Computed values

* P-doped β-Ga2O3 (C2/m, 4.17% of Ga sites substituted, 1.6×10²¹ cm⁻³), periodic neutral impurity centers of C1h symmetry, 4 O in the first coordination shell, pristine r2SCAN lattice vectors, non-SOC calculation: TASK on r²SCAN geometries (remark: not checked against measurements; another form is close in energy, and other methods may prefer it; one dopant per cell can't show mixed charge states) host-band free-carrier count per dopant 0.00
* Bi-doped AlN (P63mc, 2.78% of N sites substituted, 1.3×10²¹ cm⁻³), neutral dopants on a regular lattice, r2SCAN cell of the dopant-free crystal, SOC off: HSE06 on r²SCAN geometries (remark: not checked against measurements) host-band free-carrier count per dopant 0.00, calculated undoped host band gap 5.582 eV
* β-Ga2O3 (C2/m) with Bi on 4.17% of the Ga sites (1.6×10²¹ cm⁻³), periodic array of neutral dopants, site beside 6 O, at the undoped r2SCAN lattice, site symmetry m, no spin-orbit coupling: r2SCAN meta-GGA (remark: not checked against measurements; one dopant per cell can't show mixed charge states) host-band free-carrier count per dopant 0.00
* Hg-doped GaN (P63mc, 2.78% of Ga sites substituted, 1.2×10²¹ cm⁻³), neutral dopants on a regular lattice, r2SCAN cell of the dopant-free crystal, SOC off: HSE06 on r²SCAN geometries (remark: not checked against measurements; one dopant per cell can't show mixed charge states) host-band free-carrier count per dopant 0.00
* SiGe (F-43m) with Pb on 1.56% of the Si sites (3.7×10²⁰ cm⁻³), ordered alloy, periodic array of neutral dopants, at the undoped r2SCAN lattice, no spin-orbit coupling: r2SCAN meta-GGA (remark: not checked against measurements) host-band free-carrier count per dopant 0.00
* P-doped β-Ga2O3 (C2/m, 8.33% of Ga sites substituted, 3.2×10²¹ cm⁻³), periodic neutral impurity centers of C1h symmetry, 4 O in the first coordination shell, pristine r2SCAN lattice vectors, non-SOC calculation: r2SCAN meta-GGA (remark: not checked against measurements; another form is close in energy, and other methods may prefer it; one dopant per cell can't show mixed charge states) host-band free-carrier count per dopant 0.00
* InGaZnO4 (R3m) with V on 11.1% of the Ga sites (1.4×10²¹ cm⁻³), crystal with Ga and Zn in separate layers, periodic array of neutral dopants, at the undoped r2SCAN lattice, site symmetry m, no spin-orbit coupling: HSE06 on r²SCAN geometries (remark: not checked against measurements; another form is close in energy, and other methods may prefer it; one dopant per cell can't show mixed charge states) host-band free-carrier count per dopant 0.00
* cubic ZnS (F-43m) doped with In on 6.25% of the Zn sites (1.6×10²¹ cm⁻³), neutral dopants on a regular lattice, r2SCAN cell of the dopant-free crystal, SOC off: TASK on r²SCAN geometries (remark: not checked against measurements; one dopant per cell can't show mixed charge states) host-band free-carrier count per dopant 0.00
* Ti-doped 3C-SiC (F-43m) with 6.25% of the Si sites substituted (3.0×10²¹ cm⁻³), neutral dopants on a regular lattice, r2SCAN cell of the dopant-free crystal, SOC off: HSE06 on r²SCAN geometries (remark: not checked against measurements) host-band free-carrier count per dopant 0.00, calculated undoped host band gap 2.223 eV, energy separation of filled and empty bands in the doped crystal at the calculated k-points 2.445 eV
* AlSb (F-43m) with O on 3.12% of the Sb sites (5.4×10²⁰ cm⁻³), periodic array of neutral dopants, at the undoped r2SCAN+rVV10 lattice, site symmetry 3m, no spin-orbit coupling: LAK on r²SCAN geometries (remark: not checked against measurements; one dopant per cell can't show mixed charge states) host-band free-carrier count per dopant 0.00
* In2O3 (cubic, Ia-3) with a substitutional Bi content of 9.5×10²⁰/cm³ (3.12% of In lattice sites), r2SCAN cell dimensions of the dopant-free crystal, periodic neutral dopants on 6-coordinate sites with O ligands, local point group -3, spin-orbit effects excluded: HSE06 on r²SCAN geometries (remark: not checked against measurements; another form is close in energy, and other methods may prefer it; one dopant per cell can't show mixed charge states) host-band free-carrier count per dopant 0.00
* In-doped GaN (P63mc, 2.78% of Ga sites substituted, 1.2×10²¹ cm⁻³), neutral dopants on a regular lattice, r2SCAN cell of the dopant-free crystal, SOC off: r2SCAN meta-GGA (remark: not checked against measurements) host-band free-carrier count per dopant 0.00
* Ge-doped Zn2SnO4 (P4122), 12.5% Ge_Zn, 3.1×10²¹ cm⁻³, r2SCAN cell dimensions of the dopant-free crystal, periodic neutral dopants on 4-coordinate sites with O ligands, local point group 2, spin-orbit effects excluded: HSE06 on r²SCAN geometries (remark: not checked against measurements; another form is close in energy, and other methods may prefer it; one dopant per cell can't show mixed charge states) host-band free-carrier count per dopant 0.00
* InP (F-43m) with 6.25% of the P atoms replaced by As (1.2×10²¹ cm⁻³), periodically arranged neutral impurities, cell dimensions from r2SCAN+rVV10 for the undoped crystal, no spin-orbit interaction: r2SCAN meta-GGA (remark: not checked against measurements) host-band free-carrier count per dopant 0.00
* GaAs (F-43m) with 6.25% of the Ga atoms replaced by Hf (1.4×10²¹ cm⁻³), neutral dopants on a regular lattice, r2SCAN cell of the dopant-free crystal, SOC off: TASK on r²SCAN geometries (remark: not checked against measurements; one dopant per cell can't show mixed charge states) host-band free-carrier count per dopant 0.00
* heavily doped GaAs (F-43m) with 1.56% substitution of Ga by Zr ([Zr] = 3.4×10²⁰ cm⁻³), neutral dopants on a regular lattice, r2SCAN cell of the dopant-free crystal, SOC off: LAK on r²SCAN geometries (remark: not checked against measurements; one dopant per cell can't show mixed charge states) host-band free-carrier count per dopant 0.00
* InAs (F-43m) with B on 1.56% of the In sites (2.8×10²⁰ cm⁻³), periodic array of neutral dopants, at the undoped r2SCAN+rVV10 lattice, no spin-orbit coupling: TASK on r²SCAN geometries (remark: not checked against measurements) host-band free-carrier count per dopant 0.00
* heavily doped GaAs (F-43m) with 3.12% substitution of Ga by Ti ([Ti] = 6.9×10²⁰ cm⁻³), without spin-orbit coupling, r2SCAN cell size and shape kept as before doping, periodically spaced neutral dopants, local point group -42m: r2SCAN meta-GGA (remark: not checked against measurements; another form is close in energy, and other methods may prefer it; one dopant per cell can't show mixed charge states) host-band free-carrier count per dopant 0.00
* heavily doped InGaZnO4 (R3m) in which 1.4×10²¹ lanthanum atoms per cm³ replace 11.1% of the indium atoms, crystalline, separate Ga and Zn layers, periodic dopants (q = 0), undoped r2SCAN cell, w/o SOC: HSE06 on r²SCAN geometries (remark: not checked against measurements) host-band free-carrier count per dopant 0.00, calculated undoped host band gap 2.995 eV, energy separation of filled and empty bands in the doped crystal at the calculated k-points 3.152 eV
* B-doped GaN (P63mc, 6.25% of Ga sites substituted, 2.7×10²¹ cm⁻³), neutral dopants on a regular lattice, r2SCAN cell of the dopant-free crystal, SOC off: r2SCAN meta-GGA (remark: not checked against measurements) host-band free-carrier count per dopant 0.00
* AlN in the P63mc structure containing 6.7×10²⁰ silicon impurities per cubic centimeter on 1.39% of the aluminum lattice positions, periodic array of neutral dopants, undoped r2SCAN lattice, site symmetry m, no SOC: LAK on r²SCAN geometries (remark: not checked against measurements; another form is close in energy, and other methods may prefer it; one dopant per cell can't show mixed charge states) host-band free-carrier count per dopant 0.00
* rutile GeO2 (P42/mnm) containing 7.5×10²⁰ cm⁻³ substitutional Mo on Ge sites (2.08% site fraction), neutral dopants on a regular lattice, r2SCAN cell of the dopant-free crystal, SOC off: LAK on r²SCAN geometries (remark: not checked against measurements; one dopant per cell can't show mixed charge states) host-band free-carrier count per dopant 0.00
* heavily doped GaSb (F-43m) with 3.12% substitution of Ga by Al ([Al] = 5.5×10²⁰ cm⁻³), periodically arranged neutral impurities, cell dimensions from r2SCAN+rVV10 for the undoped crystal, no spin-orbit interaction: TASK on r²SCAN geometries (remark: not checked against measurements) host-band free-carrier count per dopant 0.00